{"compound": "a single Rh adatom on bare NiSi(010), in the setting Pnma, whose b is the shortest axis", "method": "rev-vdW-DF2", "remark": "the same calculation in r2SCAN+rVV10 missed its lab check on barriers; probably depends on the cell's size; the thin slab distorts; the surface is metastable, as it has a lower form", "hopping diffusion barrier in the easiest direction [eV]": 1.222}